Calculated properties

With r²SCAN, we obtain for LaY2Pd2 (P4/mbm) a spectral reflectance R(λ) at 450 nm of 50 %, a spectral reflectance R(λ) at 550 nm of 58 %, a spectral reflectance R(λ) at 633 nm of 61 % and a spectral reflectance R(λ) at 650 nm of 61 %.
With r²SCAN, we obtain for tetragonal Mg2Pd8P (P4/mmm) an unscreened free-carrier plasma energy ħω_p of 4.50 eV, a lowest bare plasma energy over all polarisations of 4.27 eV, a Q_LSP (−ε′/ε″) at 633 nm of 0.31, an absorptance averaged over the solar spectrum in the opaque limit of 38 %, a luminous transmittance of a 10 nm thick film of 23 % and a hyperbolic bandwidth of 0.00 eV.
With r²SCAN with spin–orbit coupling, we obtain for trigonal Na2Ba6Mn2Ta2O17 (P-3m1) a magnetocrystalline anisotropy constant of -0.018 MJ/m³, a magnetic anisotropy ΔE of -0.025 meV per magnetic atom and a spin magnetization of 0.11 T.
With HSE06, we obtain for C10H12N2O5S (P21) a calculated band-gap energy of 4.93 eV.